First-principles data

| compound | symmetry | case | method | remark | result |
|---|---|---|---|---|---|
| SnCu | - | (10-10) film, t ≈ 11 Å, outermost Sn atoms replaced with Pt | GGA-PBEsol | - | density of states within about 0.2 eV of the Fermi level 0.356 states/eV per atom |
| PdCo2Si6 | P-3m1 | - | optB86b-vdW | - | density of states within about 0.2 eV of the Fermi level 0.251 states/eV per atom |
| rhombohedral Hg<sub>2</sub>PI | R3m | sheet, 1L nanosheet | PBE+D3(BJ) | - | density of states within about 0.2 eV of the Fermi level 0.047 states/eV per atom |
| Y2C electride | R-3m | (11-20) surface, 9.0 Å film | GGA-PBE | - | density of states within about 0.2 eV of the Fermi level 1.013 states/eV per atom |
| RuAs | Pnma | - | r²SCAN | - | density of states within about 0.2 eV of the Fermi level 0.673 states/eV per atom |
| rhombohedral Ga<sub>3</sub>Ge<sub>2</sub> | R-3m | (10-11) facet, t<sub>film</sub> = 5.3 Å | r²SCAN | doubtful | density of states within about 0.2 eV of the Fermi level 0.480 states/eV per atom |
| cubic MoAl<sub>12</sub> | Im-3 | (001) facet, t<sub>film</sub> = 11.4 Å | LDA | - | density of states within about 0.2 eV of the Fermi level 0.414 states/eV per atom |
| rhombohedral ZnSiSb<sub>2</sub> | R3m | - | GGA-PBEsol | - | density of states within about 0.2 eV of the Fermi level 0.207 states/eV per atom; mean Fermi velocity 4.944 10⁵ m/s |
| NbMoN2 | P3m1 | (11-20) surface, 5.8 Å film | GGA-PBE | - | density of states within about 0.2 eV of the Fermi level 0.708 states/eV per atom |
| monoclinic CoPtAl<sub>2</sub> | P2<sub>1</sub> | (001) facet, t<sub>film</sub> = 14.2 Å | GGA-PBEsol | - | density of states within about 0.2 eV of the Fermi level 0.646 states/eV per atom; spin polarisation near the Fermi level -12.93 %; largest spin moment on one atom 0.554 μB |
| tetragonal Ta<sub>2</sub>Se | P4/nmm | - | r²SCAN | - | density of states within about 0.2 eV of the Fermi level 0.537 states/eV per atom |
| hexagonal CoCu | P6<sub>3</sub>/mmc | - | GGA-PBE | - | density of states within about 0.2 eV of the Fermi level 0.932 states/eV per atom; mean Fermi velocity 3.481 10⁵ m/s; spin polarisation near the Fermi level -66.09 %; largest spin moment on one atom 1.699 μB |
| monoclinic TaWS<sub>4</sub> | Cm | - | optB86b-vdW | - | density of states within about 0.2 eV of the Fermi level 0.416 states/eV per atom |
| orthorhombic Sc<sub>2</sub>Pt<sub>3</sub>Si<sub>2</sub> | Pbam | (010) facet, t<sub>film</sub> = 4.4 Å | vdW-DF-cx | - | density of states within about 0.2 eV of the Fermi level 0.599 states/eV per atom |
| Cu | - | (001) film, about 7 Å thick, with Co for the outermost Cu | GGA-PBE | - | density of states within about 0.2 eV of the Fermi level 1.178 states/eV per atom; spin polarisation near the Fermi level -73.47 %; largest spin moment on one atom 1.891 μB |
| Janus PtSSe | - | - | r²SCAN | doubtful | density of states within about 0.2 eV of the Fermi level 0.107 states/eV per atom |
| trigonal Ta<sub>3</sub>Br<sub>8</sub> | P-3m1 | sheet, 1L nanosheet | PBE+D3(BJ) | - | density of states within about 0.2 eV of the Fermi level 0.501 states/eV per atom |
| HfSn<sub>2</sub> | - | (0001) film, t ≈ 13 Å, outermost Sn atoms replaced with In | GGA-PBEsol | - | density of states within about 0.2 eV of the Fermi level 0.622 states/eV per atom |
| trigonal Au<sub>3</sub>In<sub>2</sub>Ga<sub>4</sub> | P-3m1 | (10-10) facet, t<sub>film</sub> = 7.7 Å | GGA-PBE | - | density of states within about 0.2 eV of the Fermi level 0.449 states/eV per atom |
| W (tungsten) | - | (110) facet, t<sub>film</sub> = 11.2 Å | GGA-PBE | - | density of states within about 0.2 eV of the Fermi level 0.690 states/eV per atom |
| tetragonal CaCo<sub>2</sub>As<sub>2</sub> | I4/mmm | (100) facet, t<sub>film</sub> = 6.0 Å | WC | - | density of states within about 0.2 eV of the Fermi level 0.826 states/eV per atom; largest spin moment on one atom 0.001 μB |
| C11b tungsten disilicide | - | (110) facet, t<sub>film</sub> = 13.6 Å | r²SCAN | - | density of states within about 0.2 eV of the Fermi level 0.386 states/eV per atom |
| monoclinic Ta<sub>2</sub>WMo<sub>2</sub> | C2/m | (100) facet, t<sub>film</sub> = 13.0 Å | r²SCAN | - | density of states within about 0.2 eV of the Fermi level 0.654 states/eV per atom |
| trigonal Co<sub>2</sub>NiSi<sub>6</sub> | P-3m1 | - | r²SCAN+rVV10 | - | density of states within about 0.2 eV of the Fermi level 0.209 states/eV per atom |